Computed values

With HSE06, we obtain for InAgMgSe₃ in Cm, #8 a cell length a of 14.15 Å, a lattice constant b of 4.252 Å, a c-axis length of 6.088 Å, a mass per unit volume of 4.856 g cm⁻³, an average nearest-neighbor distance ⟨dNN⟩ of 2.576 Å and a ∠(a, c) of the conventional cell of 115.3 degrees.
Calculations on the point defect Cd_Sc in a sheet of scandium(III) selenide (Sc₂Se₃) (1 in every 14 substituted) with r²SCAN yield a cell length a of 3.871 Å, a thickness excluding van der Waals radii of 6.413 Å, an average bond length at the dopant site (6 nearest neighbors) of 3.129 Å and a relative change in area per atom of -0.354 %.